According to PBEsol, a neutral vacant rubidium site (Va_Rb) in tetragonal NbRb₂SeCl₅ in #107 (36-atom cell, from the pure elements) has a formation energy E_f of 4.41 eV.
At the PBEsol level, HfTi3Mo4N4 in I4mm shows a formation energy from the elements of -1.18 eV per atom.
At the rVV10 level, an atomically thin sheet of trigonal ordered In₀.₅Ga₀.₅S₀.₅Se₀.₅ in #156 (1 layer) shows an effective mass of electrons of 0.19 m₀.
According to r2SCAN, LaYTa2O8 in C2 has a calculated maximum gap around the Fermi energy of 4.554 eV and a calculated ε(lowest unoccupied) − ε(highest occupied) of 4.554 eV.
According to PBEsol, tetragonal NiRh₅S₈ in #119 has a mean density of states in a window of roughly ±0.4 eV centred on EF of 0.540 states/eV per atom.
According to r2SCAN+D3(BJ), a neutral vacant oxygen site (Va_O) in trigonal Bi₂ZnO₆ in #162 (27-atom cell, from the pure elements) has a formation energy E_f of 0.77 eV.
According to PBEsol, orthorhombic ordered Nb₀.₇₅Ta₀.₂₅ in #69 has an average volume per atom of 17.5 Å³ per atom.
At the PET-OMAD-S+D3(BJ) (machine-learned potential) level, orthorhombic Cu₂TlCsCl₄ in #23 (remark: doubtful: it relaxed to a cell whose proportions differ from the given one's by over 8%) shows a shear modulus (VRH average) of 5.35 GPa, a VRH-averaged elastic modulus E of 14.49 GPa, a Voigt-Reuss-Hill Poisson ratio ν_VRH of 0.354, a polycrystalline longitudinal sound velocity of 2.241 km/s, a transverse elastic wave velocity in the polycrystal of 1.064 km/s and a Debye temperature derived from elastic moduli of 119.3 K.